DFT results

Within r2SCAN+rVV10, a bilayer of GaSe-type GaInSe2 (Se-In-Ga-Se from the bottom) on SnSe2 in AbC BccB stacking (atomic planes listed from the bottom, A/B/C for anions, layers strained to share one in-plane unit cell) (remark: not checked against measurements) is found to have an energy relative to AbC AbbA stacking of 0.70 meV per unit cell, an interlayer distance between facing atomic planes of 3.180 Å, a potential step ΔV (upper minus lower vacuum) of 318.3 mV, a wavenumber of the rigid-layer shear mode of 13.3 cm^-1, a LB mode frequency (rigid-layer approximation) of 25.3 cm^-1 and an electron transfer between the layers (positive when the upper layer gains electrons) of -1.31 ×10¹² cm⁻².

Within PBEsol on HSE06 geometries, Mn in an interstitial position in zinc-blende Si0.5Ge0.5 (an ordered alloy, charge 0, spin 3/2, about C3v symmetry, nucleus: Ge with 4 Si at 2.38 to 2.40 Å, 4.9 Å from the atom with the most spin) (remark: the ground state is unsure) is found to have a Voronoi atomic spin population ρ of 0.024 electrons.